First-principles data

1. TaVO$_5$(100) (Pnma)/Ta$_2$O$_5$(100) (C2/c) interface: r²SCAN+rVV10 work of separation 0.24 J/m², shortest distance across 2.23 Å, interface dipole -0.87 eV
2. SrCl$_2$(110) (Fm$\bar{3}$m)/SiB$_3$(010) (Imma) interface: r²SCAN+rVV10 work of separation 0.47 J/m², shortest distance across 2.33 Å, interface dipole -1.45 eV
3. interface between RuAl(110) and C54-type TiSi$_2$(111): r²SCAN+rVV10 (remark: this method failed its lab check) work of separation 3.72 J/m², work of adhesion (at most twice the metal's surface energy) 3.72 J/m², contact angle 68 degrees
4. Pm-3m NbIr3(110) on Cmcm ZrSi2(001): r²SCAN+rVV10 work of separation 4.58 J/m², shortest distance across 2.27 Å, contact potential 0.23 eV
5. BaTiO$_3$(010) (Amm2)/LaRhO$_3$(001) (Pnma) interface: r²SCAN+rVV10 work of separation 3.00 J/m², shortest distance across 2.04 Å, interface dipole -0.16 eV
6. AlSb(110) (F$\bar{4}$3m)/GeO$_2$(110) (P4$_2$/mnm) interface: r²SCAN+rVV10 work of separation 1.50 J/m², shortest distance across 1.83 Å, interface dipole -0.99 eV
7. WB$_2$(0001) (P6$_3$/mmc)/PtS$_2$(0001) (P$\bar{3}$m1) interface: r²SCAN+rVV10 (remark: this method failed a lab check: work of separation) work of separation 2.83 J/m²
8. P63/mmc Ti2InN(10-10) on Cmc21 Ag2GeS3(100): r²SCAN+rVV10 (remark: this method failed a lab check: work of separation) work of separation 1.14 J/m²
9. GeS(001) (Pnma)/ScTaO$_4$(010) (P2/c) interface: r²SCAN+rVV10 work of separation 0.39 J/m², shortest distance across 2.60 Å, interface dipole -0.16 eV
10. R3c BiFeO3(11-20) on F-43m GaP(110): r²SCAN+rVV10 work of separation 1.45 J/m², shortest distance across 1.88 Å, interface dipole -0.37 eV
11. Rh(111) on CaF2(111) (fluorite structure): r²SCAN+rVV10 (remark: this method failed a lab check: a work of adhesion's change between two substrates) work of separation 0.57 J/m², work of adhesion (at most twice the metal's surface energy) 0.57 J/m², contact angle 142 degrees
12. HfSiS(001) (P4/nmm)/CdCN$_2$(01$\bar{1}$2) (R$\bar{3}$m) interface: r²SCAN+rVV10 (remark: this method failed a lab check: work of separation) work of separation 0.67 J/m²
13. Ni$_2$Si(100) (Pnma)/YNi$_2$(100) (Fd$\bar{3}$m) interface: r²SCAN+rVV10 work of separation 3.78 J/m², shortest distance across 2.27 Å, contact potential 1.82 eV
14. interface between Pt(001) and zinc blende-type SiC(110): r²SCAN+rVV10 (remark: this method failed its lab check) work of separation 4.00 J/m², work of adhesion (at most twice the metal's surface energy) 4.00 J/m², contact angle 53 degrees
15. P4mm BaTiO3(100) on P42/mnm MgF2(100): r²SCAN+rVV10 work of separation 0.74 J/m², shortest distance across 1.96 Å, interface dipole -0.92 eV
16. NiAl(111) (Pm$\bar{3}$m)/PdGe(011) (Pnma) interface: r²SCAN+rVV10 work of separation 2.95 J/m², shortest distance across 2.31 Å, contact potential -0.24 eV
17. WN(0001) (P$\bar{6}$m2)/NaMgF$_3$(001) (Pnma) interface: r²SCAN+rVV10 (remark: this method failed a lab check: work of separation) work of separation 0.93 J/m²
18. Ba$_2$CaWO$_6$(110) (I4/m)/AgAlSe$_2$(101) (I$\bar{4}$2d) interface: r²SCAN+rVV10 work of separation 1.29 J/m², shortest distance across 1.73 Å, interface dipole -3.49 eV
19. interface between Co(0001) and ZnWO$_4$(010): r²SCAN+rVV10 (remark: this method failed a lab check: a work of adhesion's change between two substrates) work of separation 1.07 J/m², work of adhesion (at most twice the metal's surface energy) 1.07 J/m², contact angle 126 degrees
20. Sr$_3$P$_2$O$_8$(0001) (R$\bar{3}$m)/BaPdS$_2$(110) (Cmcm) interface: r²SCAN+rVV10 work of separation 0.57 J/m², shortest distance across 2.67 Å, interface dipole -1.16 eV
21. P63/mmc Ho(10-11) on Cmce P(010): r²SCAN+rVV10 (remark: this method failed a lab check: work of separation) work of separation 2.45 J/m²
22. Y$_4$C$_5$(100) (Pbam)/MoTe$_2$(001) (P2$_1$/m) interface: r²SCAN+rVV10 work of separation 1.17 J/m², shortest distance across 2.96 Å, contact potential -1.28 eV
23. WS$_2$(0001) (P6$_3$/mmc)/InAs(111)A (F$\bar{4}$3m) interface: r²SCAN+rVV10 work of separation 0.34 J/m², shortest distance across 3.27 Å, interface dipole 0.12 eV
24. TiIr$_3$(100) (Pm$\bar{3}$m)/In(110) (I4/mmm) interface: r²SCAN+rVV10 work of separation 3.15 J/m², shortest distance across 2.73 Å, contact potential 1.20 eV